* AlGe8Sb in Pmn2_1: r²SCAN+rVV10 density 5.08 g cm⁻³, energy relative to competing phases 35 meV per atom, atomization energy per atom 3.92 eV per atom